{"compound": "CaPb3I8", "space_group": "P-3m1", "method": "PBEsol+D3(BJ)", "cell volume per atom [A^3/atom]": 37.2}
{"compound": "beta-Ti3Au", "system": "Cu substituting for Au, 1 in 8", "method": "LDA", "remark": "doubtful: it includes the strain energy of another functional's geometry", "substitution energy E_sub [eV]": 1.49}
{"compound": "SnPtS4", "space_group": "P2/m", "method": "HSE06@PBE", "computed bandgap [eV]": 1.33}
{"compound": "orthorhombic perovskite SrRuO3(001) slab", "system": "8.3 Å film", "method": "MACE-MPA-0 (machine-learned potential)", "surface energy σ [J m-2]": 1.15}
{"compound": "VWMoSi6(100) slab", "space_group": "Fmm2", "system": "6.8 Å film", "method": "PBE", "mean nearest-neighbour (NN) spacing [angstrom]": 2.538, "vertical distance between the film's topmost and bottommost nuclei [angstrom]": 4.597, "shortest interatomic distance [angstrom]": 2.507}
{"compound": "TiNbSi4(110) slab", "space_group": "F222", "system": "4.1 Å film", "method": "PBE", "DOS near E_F (about ±0.2 eV) [states/eV per atom]": 0.765}
{"compound": "ZrSc2Ru3P3", "space_group": "Amm2", "method": "MACE-MPA-0 (machine-learned potential)", "remark": "doubtful: the cell and its end members may not have kept one structure", "alloy formation enthalpy from the P-62m parent compounds ScRuP and ZrRuP [meV per atom]": -2.479}
{"compound": "MgB2TiO6", "space_group": "R-3", "system": "Bi substituting for Ti, 1 in 4", "method": "LAK", "remark": "doubtful: it includes the strain energy of another functional's geometry", "substitution energy E_sub [eV]": 7.45}
{"compound": "SrAg4Sb2(10-10) slab", "space_group": "R-3m", "system": "5.4 Å film", "method": "r2SCAN", "mean nearest-neighbour (NN) spacing [angstrom]": 2.827, "vertical distance between the film's topmost and bottommost nuclei [angstrom]": 6.107, "shortest interatomic distance [angstrom]": 2.644}
{"compound": "CaF2(111) slab", "space_group": "Fm-3m", "system": "6.2 Å film", "method": "PBE", "electron affinity [eV]": 0.65}
{"compound": "NiCoPtAl3", "space_group": "P4mm", "method": "PBE", "cell length a [angstrom]": 2.873, "unit cell dimension c [angstrom]": 9.316, "density [g/cm^3]": 8.504, "mean nearest-neighbour (NN) spacing [angstrom]": 2.523, "shortest interatomic distance [angstrom]": 2.476}
{"compound": "B2 AlIr", "space_group": "Pm-3m", "system": "neutral Al-on-Ir antisite defect, 32-atom cell, Ir-rich", "method": "PBEsol", "E_form [eV]": 3.96}